First-principles data

Calculations on Re₃OsN (P6₃mc) with r²SCAN yield a lowest antisite pair formation energy of -0.19 eV. Calculations on Sr₄ZrRu₃O₁₂ (P2₁/c) with r²SCAN yield a lowest antisite pair formation energy of 0.02 eV.